Calculated properties

1. Zn2SSe in #115: RS-DDH calculated E_gap 2.78 eV
2. InGeTe2 in #166, +1% uniaxial strain along [1-100], other dimensions held: DFT (LDA) electronic DOS in a window of about ±0.2 eV centered on the Fermi energy 0.412 states/eV per atom, avg. Fermi velocity v_F 7.636 10⁵ m/s, E(ε) − E(0) 0.725 meV per atom, stress along the uniaxial loading direction (positive for tension) 0.833 GPa
3. SrLaAuGa in #216, on the lattice of CaLaAuGa: DFT (r2SCAN) lowest zone-centre optic mode frequency (negative when imaginary) 67.35 cm⁻¹
4. B2 VRu in #221, +3% biaxial strain in the (110) plane: DFT (r2SCAN) calculated E_gap 0.00 eV; vs measured: unstrained VRu (CsCl type, Pm-3m): band gap = 0 eV (a metal, no gap)